Calculated properties

We ran GGA-PBEsol on RbK5As2 (#156) (remark: doubtful: the gap is so narrow that the bands may be crossed or inverted) and found that its calculated minimum vertical band gap is 0.195 eV.
When a Sr-for-Ca substitution in CaFeCoC2 (#119) (site fraction 1/5) is calculated with MACE-MPA-0 (machine-learned potential), the substitutional energy is 0.3 eV.
When a neutral Mo-site vacancy (site 1 of 3) in W2Mo3S6Se4 (#8) (30-site supercell, all Δμ = 0 relative to the elemental phases) is calculated with r²SCAN+D3(BJ), the defect formation energy is 6.6 eV.
We ran rMS-RPBEl on a Co-for-Cu substitution in Ag2CuVTe4 (#111) (site fraction 1/4) (remark: doubtful: it includes the strain energy of another functional's geometry) and found that its substitutional energy is 0.3 eV.
When the (111) surface of VRu3 (Pm-3m) (6.5 Å film) is calculated with GGA-PBEsol, the electron work function is 4.9 eV.
We ran GGA-PBEsol on a neutral Si-site vacancy (next to 3 Hf and 6 Pd) in HfPdSi (#157) (27-site supercell, all Δμ = 0 relative to the elemental phases) and found that its defect formation energy is 1.8 eV.
We ran GGA-PBEsol on ZrPd2Au (#139) and found that its formation energy is -0.8 eV atom⁻¹.
We ran r²SCAN on the (101) surface of Sc3CoCu2 (P4/mmm) (9.0 Å film) and found that its density of states within about 0.2 eV of the Fermi energy is 0.781 states/eV per atom, its spin polarization P close to the Fermi level is -0.03 % and its largest single-site spin moment (m_max) is 1.158 Bohr magnetons.